Simulation summary

Crystal	Space group	Case	Method	Remark	Result
Zr3Ir2RhIn3	P-62m	on the lattice of Zr3Ir2RhAl3	PBEsol	-	near-Fermi-level density of states (DOS, window half-width ≈ 0.2 eV) 0.516 states/eV per atom
ZrAuGa	P6₃/mmc, No. 194	-	optB88-vdW	-	near-Fermi-level density of states (DOS, window half-width ≈ 0.2 eV) 0.744 states/eV per atom
Sc₂ZrPd	P4/mmm, No. 123	biaxially strained by +0.5% in the (001) plane	optB86b-vdW	doubtful: the average over energy may be far from the value at the Fermi level itself, and can even change the other way	near-Fermi-level density of states (DOS, window half-width ≈ 0.2 eV) 1.150 states/eV per atom
NiCuAl	Imma	at 4.5 GPa	r2SCAN+rVV10+SOC	-	near-Fermi-level density of states (DOS, window half-width ≈ 0.2 eV) 0.470 states/eV per atom
ScPd₆Te	P4/mmm, No. 123	-	r2SCAN+SOC	-	near-Fermi-level density of states (DOS, window half-width ≈ 0.2 eV) 0.545 states/eV per atom
Ti₄SnSiC₂	P-6m2, No. 187	-	vdW-DF-cx	-	near-Fermi-level density of states (DOS, window half-width ≈ 0.2 eV) 0.407 states/eV per atom
Zr₂TiAg₃	P4/mmm, No. 123	at the lattice parameters of Zr₂TiZn₃	r2SCAN	-	near-Fermi-level density of states (DOS, window half-width ≈ 0.2 eV) 0.616 states/eV per atom; DOS spin polarization near EF -5.39 %; maximum site-projected spin moment 0.872 μ_B
Hf₄Ru₅Zn	P4/mmm, No. 123	P = 10 GPa	r2SCAN+SOC	-	near-Fermi-level density of states (DOS, window half-width ≈ 0.2 eV) 0.319 states/eV per atom
Ni3Ag3Sn2	P4mm	-3.6% biaxial strain in the (001) plane, other dimensions held	PBEsol	-	near-Fermi-level density of states (DOS, window half-width ≈ 0.2 eV) 0.558 states/eV per atom; half-trace of the in-plane stress tensor (compression negative) -12.46 GPa
ZrCo₅	Cmmm, No. 65	-	WC	-	near-Fermi-level density of states (DOS, window half-width ≈ 0.2 eV) 0.901 states/eV per atom; DOS spin polarization near EF -45.19 %; maximum site-projected spin moment 1.320 μ_B
B1 tantalum carbide	-	biaxially strained by -3.6% in the (111) plane	HSE06	-	near-Fermi-level density of states (DOS, window half-width ≈ 0.2 eV) 0.244 states/eV per atom; average Fermi velocity 11.94 10⁵ m/s; ΔE vs. the undeformed cell 65.77 meV atom⁻¹; half-trace of the in-plane stress tensor (compression negative) -27.88 GPa
Ir₃AgCu₄	Cm, No. 8	-	r2SCAN	-	near-Fermi-level density of states (DOS, window half-width ≈ 0.2 eV) 1.014 states/eV per atom
Cr₂Co₃	I4/mmm, No. 139	-	r2SCAN	-	near-Fermi-level density of states (DOS, window half-width ≈ 0.2 eV) 0.928 states/eV per atom
Pd2Te3	R-3m	-	HSE06+D3(BJ)	doubtful	near-Fermi-level density of states (DOS, window half-width ≈ 0.2 eV) 0.291 states/eV per atom
IrCo₂NiAl₄	R-3m, No. 166	-	PBEsol	-	near-Fermi-level density of states (DOS, window half-width ≈ 0.2 eV) 0.435 states/eV per atom; DOS spin polarization near EF 6.76 %; maximum site-projected spin moment 0.485 μ_B
AgSn	Cmcm, No. 63	-	rSCAN	-	near-Fermi-level density of states (DOS, window half-width ≈ 0.2 eV) 0.356 states/eV per atom; average Fermi velocity 10.70 10⁵ m/s